Computed values

formula & space group & theory & remark & result \\
\hline
BaWN$_3$ & P2$_1$/c & r2SCAN & - & net magnetic moment 0.00 μB per atom \\
F-43m GaSb(100) on Amm2 BaTiO3(100) & - & r2SCAN+rVV10 with HSE06 band edges & - & valence offset (film less substrate) 3.63 eV; conduction offset (film less substrate) 0.729 eV \\
InGa$_3$N$_4$(010) (Cm) [wurtzite (11-20)] on a SrTiO$_3$(100) (Pm$\bar{3}$m) substrate & - & r2SCAN+rVV10 & - & work of separation 2.48 J/m²; shortest distance across 1.95 Å; interface dipole 0.245 eV \\
Ti$_2$AlC in contact with AlGaAs$_2$(001) & - & r2SCAN with HSE06 band edges & this method failed a lab check: a barrier's change between two contacts on one III–V crystal; this method failed a lab check: a barrier's change between two nitrides or other such compounds on Si or Ge & electron barrier 0.773 eV; hole barrier 0.966 eV \\
ZrGe$_2$ in contact with AlAs(110) & - & r2SCAN & - & interface energy 0.779 J/m² \\
Si$_3$N$_4$(10$\bar{1}$0) (P31c) on a KMgF$_3$(110) (Pm$\bar{3}$m) substrate & - & r2SCAN+rVV10 & - & work of separation 2.18 J/m²; shortest distance across 1.63 Å; interface dipole 1.81 eV \\
Fm-3m NbN(100) on I4/mmm SrO2(001) & - & r2SCAN+rVV10 & - & shortest distance across 1.77 Å; interface dipole -0.404 eV \\
P6/mmm YCo5(0001) on R-3m Sb2Te2Se(0001) & - & r2SCAN+rVV10 & this method failed a lab check: work of separation & work of separation 1.99 J/m² \\
P6/mmm YSi2(10-10) on Fm-3m Ba2MgWO6(100) & - & r2SCAN+rVV10 with HSE06 band edges & this method failed a lab check: a barrier's change between two metals on one substrate & electron barrier 0.795 eV; hole barrier 3.49 eV \\
MgO(100) (Fm$\bar{3}$m) with an InP(100) (F$\bar{4}$3m) overlayer & - & r2SCAN+rVV10 with HSE06 band edges & - & valence offset (film less substrate) 2.35 eV; conduction offset (film less substrate) -2.96 eV \\
F-43m BN(111)B on Pnma PbCl2(001) & - & r2SCAN+rVV10 & - & work of separation 0.763 J/m²; shortest distance across 1.82 Å; interface dipole 1.02 eV \\
GaAs0.5Sb0.5/Al0.3125Ga0.6875As0.375Sb0.625 on InP(001) & - & HSE06 + spin-orbit coupling & - & electron barrier from the first layer into the second 0.375 eV; hole barrier from the first layer into the second -0.00310 eV; computed first layer's gap 0.741 eV; computed second layer's gap 1.11 eV \\